Calculated properties

Compound; Symmetry; System; Theory; Remark; CBM depth below vacuum [eV]; lab value
TlNdP2S7; P21/c; (100) face, outermost layer Tl, subsurface 2 S, from the bulk band edges; r²SCAN+rVV10; 4f levels left out; 3.38; -
PbTe2; Pa-3; (110) face, outermost layer Te, subsurface Pb (out of Pb2Te2) and Te, from the bulk band edges; DFT-HSE06; -; 3.71; -
SrSnSi3O9; P-6c2; (0001) face, outermost layer a half-occupied layer of SrSn, subsurface 3 O, from the bulk band edges; DFT-HSE06; -; 1.74; -
HgZnS2; Cm; (30-1) face, outermost layer S, subsurface Hg2Zn2S3, from the bulk band edges; DFT-r2SCAN; -; 5.06; -
CdAsP; I212121; (001) face, outermost layer 2 As, subsurface P, from the bulk band edges; DFT-r2SCAN; -; 4.48; -
C13H13AgN4O3S; P-1; (010) face, outermost layer H, subsurface 2 H and C, from the bulk band edges; r²SCAN+rVV10; -; 3.13; -
diamond-cubic Ge; -; (110) face, outermost layer Ge, subsurface Ge, from the bulk band edges; DFT-HSE06; -; 4.03; Ge (diamond, Fd-3m): electron affinity = 4 eV (300 K)
Ba2GeTe2S2; P21/m; (10-1) face, outermost layer Ba, subsurface Te and 2 S, from the bulk band edges; DFT-HSE06; -; 2.82; -
Ba4In6O13; Iba2; (100) face, outermost layer a half-occupied layer of O, subsurface O, from the bulk band edges; DFT-HSE06; -; 4.30; -
SrZn2F6; C2/m; (110) face, outermost layer F, subsurface F and Zn, from the bulk band edges; DFT-HSE06; -; 2.31; -
AgAlTeS; I212121; (110) surface, ending in S over AgAl, from the bulk band edges; r²SCAN+rVV10; -; 4.24; -
Ba2In2O5; Pmm2; (010) face, outermost layer a half-occupied layer of InO2, subsurface Ba, from the bulk band edges; DFT-r2SCAN; -; 4.52; -
Rb8ZrMo6O24; C2/m; (010) face, outermost layer 2 O, subsurface Rb2O2, from the bulk band edges; DFT-r2SCAN; -; 2.83; -
ZnGaON; Pca21; (110) face, outermost layer GaN, subsurface ZnO, from the bulk band edges; DFT-r2SCAN; -; 4.40; -
LiMg4Ru2H13; P63/mmc; (10-11) surface, ending in MgH over MgH3, from the bulk band edges; DFT-HSE06; -; 1.83; -
Na3POS3; Cmc21; (110) face, outermost layer NaS, subsurface NaS and PO, from the bulk band edges; DFT-HSE06; -; 2.04; -
K3BP2; C2/c; (11-1) face, outermost layer K, subsurface P, from the bulk band edges; DFT-HSE06; -; 0.93; -
TlBe2(BO3)F2; R32; (0001) face, outermost layer a half-occupied layer of Tl, subsurface F, from the bulk band edges; DFT-r2SCAN; -; 1.39; -
Li2SnSe3; Cc; (11-1) face, outermost layer a half-occupied layer of Se, subsurface Sn, from the bulk band edges; r²SCAN+rVV10; -; 5.14; -
Ba3ScBi3; P21/c; (001) face, outermost layer Ba, subsurface Bi, from the bulk band edges; r²SCAN+rVV10; -; 1.91; -
CaSnO3; Imma; (101) surface, ending in Ca over 2 O, from the bulk band edges; DFT-HSE06; -; 1.88; -
C5H9CdClN2S3; P-1; (001) face, outermost layer H (out of CH2), subsurface H (out of CH), C (out of CH), CH (out of CH2) and 2 H, from the bulk band edges; DFT-HSE06; -; 0.62; -
Bi4FeS7; C2/m; (001) surface, ending in S over Bi, from the bulk band edges; DFT-r2SCAN; -; 4.14; -
Ba3Ga2N4; Pnna; (111) face, outermost layer Ba, subsurface Ga and N, from the bulk band edges; DFT-r2SCAN; -; 0.11; -